Calculated properties

PBEsol+DMFT run on tetragonal Co2Pt4AuCu (#99), under biaxial strain of +1.5% in the (110) plane finished: largest persistent d-electron local moment in the paramagnet = 1.503 μB, largest unscreened (instantaneous) d-shell local moment = 1.861 μB, m*/m_band = 2.977
PBEsol+DMFT run on L12 CrPt3 (Pm-3m), -1.5% biaxial strain in the (110) plane finished: largest persistent d-electron local moment in the paramagnet = 3.250 μB, largest unscreened (instantaneous) d-shell local moment = 3.561 μB
PBEsol+DMFT run on cubic CrMn2Pt (#225) finished: largest persistent d-electron local moment in the paramagnet = 4.251 μB, largest unscreened (instantaneous) d-shell local moment = 4.355 μB
PBEsol+DMFT run on Co3Ag3Sn2 (P-4m2) finished: largest persistent d-electron local moment in the paramagnet = 0.761 μB, largest unscreened (instantaneous) d-shell local moment = 1.528 μB, m*/m_band = 1.989
PBEsol+DMFT run on orthorhombic LaNi2Al5 (#71) finished: largest persistent d-electron local moment in the paramagnet = 0.018 μB, largest unscreened (instantaneous) d-shell local moment = 0.943 μB, m*/m_band = 1.061
PBEsol+DMFT run on cubic Ba4Ni (#221) finished: largest persistent d-electron local moment in the paramagnet = 0.007 μB, largest unscreened (instantaneous) d-shell local moment = 0.823 μB, m*/m_band = 1.012
PBEsol+DMFT run on orthorhombic Zr3Nb3Ir2 (#25) finished: largest persistent d-electron local moment in the paramagnet = 0.062 μB, largest unscreened (instantaneous) d-shell local moment = 1.741 μB, m*/m_band = 1.050
PBEsol+DMFT run on tetragonal SmCoSi (#129) finished: largest persistent d-electron local moment in the paramagnet = 0.199 μB, largest unscreened (instantaneous) d-shell local moment = 1.392 μB, m*/m_band = 1.207